Simulation summary

formula  system  theory  remark  electromechanical coupling factor kt² [%]
wurtzite-type GaN with indium substituted on 8.33% of the cation sites  zero stress, one Ga44In4N48 special quasirandom structure (SQS)  r2SCAN+rVV10  not checked against measurements  1.9
wurtzite-type GaN with boron substituted on 4.17% of the cation sites  (0001) thin film under +2% biaxial strain, one quasirandom Ga46B2N48 supercell  DFT-r2SCAN  not checked against measurements  2.4
wz-AlN:Mg,Zr with 16.7% Mg and 16.7% Zr as percentages of all cation sites  (0001) thin film under -2% biaxial strain, one quasirandom Al32Mg8Zr8N48 supercell  DFT-PBEsol  the same calculation in r2SCAN+rVV10 missed its lab check  10.9
wurtzite-type Ga0.75Sc0.25N with yttrium substituted on 8.33% of the cation sites  zero stress, one Ga32Sc12Y4N48 special quasirandom structure (SQS)  DFT (LDA)  not checked against measurements  13.1
wurtzite GaN with Sc on 25% of the cation sites  (0001) film at +3% biaxial strain, one quasi-random Ga36Sc12N48 cell  DFT (LDA)  not checked against measurements  18.6
wurtzite-type GaN with scandium on 41.7% of the cation sites, segregated to every second (0001) plane  σ = 0, Ga28Sc20N48 supercell  DFT (LDA)  not checked against measurements  8.0
wurtzite GaN with Y on 8.33% of the cation sites  stress-free, one quasi-random Ga44Y4N48 cell  DFT-PBEsol  not checked against measurements  3.5
wz-AlN:Ca,Ta with 8.33% Ca and 4.17% Ta as percentages of all cation sites  zero stress, one Al42Ca4Ta2N48 special quasirandom structure (SQS)  DFT-r2SCAN  the same calculation in r2SCAN+rVV10 missed its lab check  8.8
w-AlN with 50% Sc on the cation sublattice, ordered as complete columns parallel to c  σ = 0, Al24Sc24N48 supercell  DFT-PBEsol  the same calculation in r2SCAN+rVV10 missed its lab check; functionals disagree widely  52.5
wurtzite GaN with Zn on 2.08% of the cation sites and O on 2.08% of the anion sites  stress-free, one quasi-random Ga47ZnN47O cell  DFT-HSE06  not checked against measurements  1.7
wurtzite AlN with In on 4.17% of the cation sites  stress-free, one quasi-random Al46In2N48 cell  DFT-PBEsol  the same calculation in r2SCAN+rVV10 missed its lab check  7.1
wz-AlN:Zn,Zr with 16.7% Zn and 16.7% Zr as percentages of all cation sites  (0001) thin film under +3% biaxial strain, one quasirandom Al32Zn8Zr8N48 supercell  DFT-r2SCAN  the same calculation in r2SCAN+rVV10 missed its lab check  22.1
wurtzite Al0.75Sc0.25N with La on 16.7% of the cation sites  (0001) film at +3% biaxial strain, one quasi-random Al28Sc12La8N48 cell  DFT (LDA)  the same calculation in r2SCAN+rVV10 missed its lab check  28.2
wurtzite Al0.67Sc0.33N with In on 16.7% of the cation sites  stress-free, one quasi-random Al24Sc16In8N48 cell  r2SCAN+rVV10  this method missed its lab check  17.6
wurtzite GaN with B on 12.5% of the cation sites  stress-free, one quasi-random Ga42B6N48 cell  DFT-PBEsol  not checked against measurements; functionals disagree widely  0.4
wurtzite AlN with Nd on 33.3% of the cation sites  stress-free, one quasi-random Al32Nd16N48 cell  r2SCAN+rVV10  this method missed its lab check  6.2
wz-Al0.75Sc0.25N:Zn,Ti with 8.33% Zn and 8.33% Ti as percentages of all cation sites  zero stress, one Al28Sc12Ti4Zn4N48 special quasirandom structure (SQS)  DFT (LDA)  the same calculation in r2SCAN+rVV10 missed its lab check  22.7
wurtzite-type AlN with gadolinium substituted on 25% of the cation sites  zero stress, one Al36Gd12N48 special quasirandom structure (SQS)  DFT-r2SCAN  the same calculation in r2SCAN+rVV10 missed its lab check  8.2
wurtzite-type AlN with erbium substituted on 4.17% of the cation sites  zero stress, one Al46Er2N48 special quasirandom structure (SQS)  DFT-HSE06  the same calculation in r2SCAN+rVV10 missed its lab check  7.9
wurtzite-type Ga0.75Sc0.25N with lanthanum substituted on 8.33% of the cation sites  zero stress, one Ga32Sc12La4N48 special quasirandom structure (SQS)  DFT (LDA)  not checked against measurements  11.7
wurtzite-type AlN with lutetium substituted on 33.3% of the cation sites  (0001) thin film under +1% biaxial strain, one quasirandom Al32Lu16N48 supercell  DFT-r2SCAN  the same calculation in r2SCAN+rVV10 missed its lab check  18.8
wurtzite-type GaN with lanthanum substituted on 25% of the cation sites  zero stress, one Ga36La12N48 special quasirandom structure (SQS)  r2SCAN+rVV10  not checked against measurements  2.7
wz-GaN:Sr,Ge with 8.33% Sr and 8.33% Ge as percentages of all cation sites  zero stress, one Ga40Sr4Ge4N48 special quasirandom structure (SQS)  DFT-HSE06  not checked against measurements  1.6
wurtzite AlN with In on 16.7% of the cation sites, with the dopants filling adjacent basal planes in turn  stress-free, Al40In8N48 cell  DFT-PBEsol  the same calculation in r2SCAN+rVV10 missed its lab check  5.5
wurtzite Al0.67Sc0.33N with Ca on 4.17% of the cation sites and Ti on 4.17% of the cation sites  stress-free, one quasi-random Al28Sc16Ti2Ca2N48 cell  DFT-PBEsol  the same calculation in r2SCAN+rVV10 missed its lab check  26.2
wurtzite AlN with Ga on 8.33% of the cation sites and Gd on 8.33% of the cation sites  stress-free, one quasi-random Al40Ga4Gd4N48 cell  DFT-PBEsol  the same calculation in r2SCAN+rVV10 missed its lab check  7.4
wurtzite-type AlN with boron substituted on 8.33% of the cation sites  (0001) thin film under -3% biaxial strain, one quasirandom Al44B4N48 supercell  DFT (LDA)  the same calculation in r2SCAN+rVV10 missed its lab check  2.3
wurtzite ZnO with La on 8.33% of the cation sites and compensating vacancies on 4.17% of the cation sites  stress-free, one quasi-random Zn42La4O48 cell  DFT-HSE06  not checked against measurements  6.2
wurtzite AlN with hafnium substituted on 6.25% of cation sites and a compensating cation-vacancy concentration of 2.08% of cation sites  (0001) thin film under -2% biaxial strain, one quasirandom Al44Hf3N48 supercell  DFT-r2SCAN  the same calculation in r2SCAN+rVV10 missed its lab check  4.4
wz-AlN:Ca,Zr with 16.7% Ca and 16.7% Zr as percentages of all cation sites  (0001) thin film under +3% biaxial strain, one quasirandom Al32Ca8Zr8N48 supercell  DFT-PBEsol  the same calculation in r2SCAN+rVV10 missed its lab check  27.7
hexagonal wurtzite Zn0.67Mg0.33O with 4.17% anion-site S doping  zero stress, one Zn32Mg16O46S2 special quasirandom structure (SQS)  DFT-PBEsol  not checked against measurements  11.3
wz-Al0.75Sc0.25N:Ca,Hf with 2.08% Ca and 2.08% Hf as percentages of all cation sites  zero stress, one Al34Sc12HfCaN48 special quasirandom structure (SQS)  DFT (LDA)  the same calculation in r2SCAN+rVV10 missed its lab check  19.4